1. WS2 (dopant: Ta, doping density: 10^19/cm³, growth: 900 °C at anion share 0.6): HSE06 defect energies in mass action (remark: an upper limit) log₁₀(compensating charge density/cm⁻³) 12
2. SnS (dopant: Tl, doping density: 10^18.75/cm³, growth: 400 °C at anion share 1): VASP (PBEsol with hybrid band edges) (remark: an upper limit) log₁₀(compensating charge density/cm⁻³) 12
3. sodium-doped SnO with a dopant concentration of 10^18.15 cm⁻³, annealed at 275 °C after growth at 325 °C, an anion share of 1 and a hydrogen partial pressure of 10^−2.5 bar: VASP (PBEsol with hybrid band edges) (remark: hydrogen from H2 or its compound with the anion, whichever gives it the lower chemical potential; an upper limit) log₁₀(compensating charge density/cm⁻³) 12
4. B-doped diamond (C) with a dopant concentration of 10^19.4 cm⁻³, annealed at 575 °C after growth at 1700 °C and a hydrogen pressure of 10^−3 bar: VASP (PBEsol with hybrid band edges) (remark: hydrogen from H2 or its compound with the anion, whichever gives it the lower chemical potential; an upper limit) log₁₀(compensating charge density/cm⁻³) 12
5. Cu2O, doped with 10^18 cm⁻³ Li, grown at 600 °C with anion share 0 and 10^−1 bar of hydrogen, annealed at 400 °C: HSE06 defect energies with PBEsol corrections (remark: hydrogen from H2 or its compound with the anion, whichever gives it the lower chemical potential; an upper limit) log₁₀(compensating charge density/cm⁻³) 12
6. SnSe (dopant: Na, doping density: 10^18.56/cm³, growth: 300 °C at anion share 1): VASP (PBEsol with hybrid band edges) (remark: an upper limit) log₁₀(compensating charge density/cm⁻³) 12
7. boron-doped Si–10% Ge alloy grown at 425 °C with a dopant concentration of 10^19.45 cm⁻³: our DFT code (r2SCAN) (remark: an upper limit) log₁₀(compensating charge density/cm⁻³) 12
8. InSe–GaSe mixed crystal with 40% GaSe and Cd impurities at a density of 10^16.7 cm⁻³ (growth conditions: 650 °C, anion share 0.89): VASP (PBEsol with hybrid band edges) log₁₀(compensating charge density/cm⁻³) 16.83
9. WSe2, doped with 10^20.7 cm⁻³ Ta, grown at 1100 °C with anion share 0.55: HSE06 defect energies with mass action (remark: an upper limit) log₁₀(compensating charge density/cm⁻³) 12
10. MoS2 (dopant: Nb, doping density: 10^20.7/cm³, growth: 650 °C at anion share 0.3): VASP (PBEsol) (remark: an upper limit) log₁₀(compensating charge density/cm⁻³) 12
11. CuGaS2–CuAlS2 alloy (38% CuAlS2) doped with Zn to 10^15 cm⁻³ and grown at 740 °C at anion share 1 and copper share 1: HSE (33% exact exchange) defect energies with mass action log₁₀(compensating charge density/cm⁻³) 16.3, dopant supersaturation -1.06 eV
12. BAs (dopant: Be, doping density: 10^18.75/cm³, growth: 900 °C at anion share 0.5): VASP (PBEsol with hybrid band edges) (remark: an upper limit) log₁₀(compensating charge density/cm⁻³) 12
13. MoSe2 (dopant: Nb, doping density: 10^20.7/cm³, growth: 900 °C at anion share 0.8): VASP (PBEsol) (remark: an upper limit) log₁₀(compensating charge density/cm⁻³) 12
14. arsenic-doped ZnTe with a dopant concentration of 10^18.2 cm⁻³, annealed at 250 °C after growth at 500 °C, an anion share of 0.51 and a hydrogen partial pressure of 10^−1 bar: our DFT code (r2SCAN) (remark: an upper limit) log₁₀(compensating charge density/cm⁻³) 12
15. CuAlO2, doped with 10^17.5 cm⁻³ Mg, grown at 900 °C with anion share 1 and copper share 1: VASP (PBEsol with hybrid band edges) log₁₀(compensating charge density/cm⁻³) 17.31, dopant supersaturation -0.671 eV
16. (B, C)-codoped Si (N_B = 10^15 cm⁻³, N_C = 10^19.2 cm⁻³, T_growth = 850 °C): VASP (PBEsol with hybrid band edges) (remark: an upper limit) log₁₀(compensating charge density/cm⁻³) 12
17. Si, doped with 10^19.25 cm⁻³ Ga, grown at 900 °C: HSE (25% exact exchange in Si, 33% in Ge) defect energies with mass action (remark: an upper limit) log₁₀(compensating charge density/cm⁻³) 12
18. magnesium-doped GaP with a dopant concentration of 10^15.6 cm⁻³, annealed at 475 °C after growth at 1000 °C, an anion share of 0.5 and a hydrogen partial pressure of 10^−1 bar: our DFT code (r2SCAN) (remark: an upper limit) log₁₀(compensating charge density/cm⁻³) 12
19. WSe2 with 40% MoSe2, doped with 10^20.6 cm⁻³ Nb, grown at 1100 °C with anion share 0.65: VASP (PBEsol with hybrid band edges) (remark: an upper limit) log₁₀(compensating charge density/cm⁻³) 12
20. CdTe–ZnTe mixed crystal with 25% ZnTe and As impurities at a density of 10^17.4 cm⁻³ (growth conditions: 420 °C, anion share 0.2): VASP (PBEsol) (remark: an upper limit) log₁₀(compensating charge density/cm⁻³) 12
21. Ga-doped Ge with a doping level of 10^19.9 cm⁻³ and a growth temperature of 600 °C: VASP (PBEsol) (remark: an upper limit) log₁₀(compensating charge density/cm⁻³) 12
22. GaSb, doped with 10^18.2 cm⁻³ Zn, grown at 400 °C with anion share 0.4 and 10^−3 bar of hydrogen, annealed at 350 °C: HSE (33% exact exchange) defect energies in mass action (remark: an upper limit) log₁₀(compensating charge density/cm⁻³) 12
23. aluminum-doped GeO2 with a dopant concentration of 10^15.2 cm⁻³, annealed at 950 °C after growth at 950 °C, an anion share of 1 and a hydrogen partial pressure of 10^−1 bar: VASP (PBEsol) (remark: hydrogen from H2 or its compound with the anion, whichever gives it the lower chemical potential; an upper limit) log₁₀(compensating charge density/cm⁻³) 12
24. ZnTe (dopant: Cu, doping density: 10^16.7/cm³, growth: 925 °C at anion share 0.79): HSE (33% exact exchange) defect energies in mass action (remark: an upper limit) log₁₀(compensating charge density/cm⁻³) 12
25. WSe2 with 20% WS2, doped with 10^20.7 cm⁻³ Nb, grown at 900 °C with anion share 0.8: VASP (PBEsol with hybrid band edges) (remark: an upper limit) log₁₀(compensating charge density/cm⁻³) 12
26. MoTe2 (dopant: Sb, doping density: 10^18.5/cm³, growth: 650 °C at anion share 0): VASP (PBEsol with hybrid band edges) (remark: an upper limit) log₁₀(compensating charge density/cm⁻³) 12
27. SnS–SnSe mixed crystal with 30% SnSe and Na impurities at a density of 10^19.6 cm⁻³ (growth conditions: 300 °C, anion share 1): VASP (PBEsol) (remark: an upper limit) log₁₀(compensating charge density/cm⁻³) 12
28. AlSb, doped with 10^17.52 cm⁻³ Mg, grown at 680 °C with anion share 0.3 and 10^−1 bar of hydrogen, annealed at 450 °C: HSE (33% exact exchange) defect energies in mass action (remark: an upper limit) log₁₀(compensating charge density/cm⁻³) 12
29. CuInSe2, doped with 10^16 cm⁻³ Cd, grown at 900 °C with anion share 1 and copper share 1: HSE (33% exact exchange) defect energies with mass action log₁₀(compensating charge density/cm⁻³) 17.93, dopant supersaturation -1.13 eV
30. GaAs–GaP mixed crystal with 40% GaP and Be impurities at a density of 10^16.87 cm⁻³ (growth conditions: 720 °C, anion share 0.4): our DFT code (r2SCAN) (remark: an upper limit) log₁₀(compensating charge density/cm⁻³) 12
31. CuGaO2, doped with 10^15 cm⁻³ K, grown at 900 °C with anion share 0.9 and copper share 1: VASP (PBEsol with hybrid band edges) log₁₀(compensating charge density/cm⁻³) 19.39
32. GaAs (dopant: Zn, doping density: 10^17.2/cm³, growth: 550 °C at anion share 0.3): HSE (33% exact exchange) defect energies in mass action (remark: an upper limit) log₁₀(compensating charge density/cm⁻³) 12